Calculated properties

PBE+D3(BJ) predicts that a sheet of BiInSe₃ (R3m, no. 160) (3-layer) has an electron effective mass m* of 0.34 m_e.
DFT (PBE) gives tin replacing arsenic (Sn(As)) in EuAgAs (P6₃/mmc, no. 194) (25% Sn substitution) an a-axis lattice constant of 4.601 Å, a c lattice constant of 8.084 Å, an average distance from the impurity site to the 3 nearest atoms of 2.657 Å and a change in cell volume per atom of 3.820 %.